DFT results

We ran r2SCAN+U on monoclinic YCu3V4O12 in #12 and found that its log moment slope with log volume is 0.82 and its hydrostatic bulk modulus is 232 GPa.

When i-MAX Zr2Cr4Al3C3 is calculated with DFT-r2SCAN, the log moment slope with log volume is 2.99 and the hydrostatic bulk modulus is 150 GPa.

When orthorhombic Sc6AuIn5 in #65 is calculated with DFT-r2SCAN, the log moment slope with log volume is 0.99 and the hydrostatic bulk modulus is 76.8 GPa.

We ran r2SCAN+U on Fe3V5O16 in P2 and found that its log moment slope with log volume is 0.21 and its hydrostatic bulk modulus is 208 GPa.

We ran DFT-r2SCAN on monoclinic Rh2TiS4 in #12 and found that its log moment slope with log volume is 1.91 and its hydrostatic bulk modulus is 102 GPa.

We ran DFT-r2SCAN on rhombohedral NiPd4 in #166 and found that its log moment slope with log volume is 0.33 and its hydrostatic bulk modulus is 182 GPa.

We ran DFT-r2SCAN on tetragonal ordered Hf2.5Ti0.5Rh2 in #123 and found that its log moment slope with log volume is 1.31 and its hydrostatic bulk modulus is 166 GPa.

When trigonal Ni2InSe3 in #164 is calculated with DFT-r2SCAN, the log moment slope with log volume is 0.40 and the hydrostatic bulk modulus is 62.8 GPa.

When alpha-cerium disulfide is calculated with DFT-r2SCAN, the log moment slope with log volume is 0.12 and the hydrostatic bulk modulus is 71.1 GPa.

We ran DFT-r2SCAN on orthorhombic Zr2Ni3Rh3 in #47 and found that its log moment slope with log volume is 1.43 and its hydrostatic bulk modulus is 201 GPa.

When monoclinic SnMoO2 in #13 is calculated with r2SCAN+U+rVV10, the log moment slope with log volume is 0.38 and the hydrostatic bulk modulus is 121 GPa.

We ran DFT-r2SCAN on tetragonal Ni9CuSi2 in #123 and found that its log moment slope with log volume is 1.32 and its hydrostatic bulk modulus is 226 GPa.